Simulation summary

gaseous Si(GeH3)(NMe2)3, name: tris(dimethylamino)(germyl)silane by binary-encounter-Bethe (BEB) theory on G0W0 levels//ωB97X-D3(BJ) (remark: not checked against measurements) → total ionization cross section at an incident electron energy of 10 eV 0.793 Å², total ionization cross section at an incident electron energy of 12 eV 2.15 Å², total ionization cross section at an incident electron energy of 15 eV 5.69 Å², total ionization cross section at an incident electron energy of 20 eV 13.4 Å², total ionization cross section at an incident electron energy of 30 eV 24.4 Å², total ionization cross section at an incident electron energy of 50 eV 32.7 Å²
gaseous Ti(MeCp)I3, name: triiodo(methylcyclopentadienyl)titanium by binary-encounter-Bethe (BEB) theory on G0W0 levels//ωB97X-D3(BJ) (remark: not checked against measurements) → total ionization cross section at an incident electron energy of 10 eV 1.01 Å², total ionization cross section at an incident electron energy of 12 eV 4.52 Å², total ionization cross section at an incident electron energy of 15 eV 9.98 Å², total ionization cross section at an incident electron energy of 20 eV 18.0 Å², total ionization cross section at an incident electron energy of 30 eV 28.2 Å², total ionization cross section at an incident electron energy of 50 eV 34.6 Å²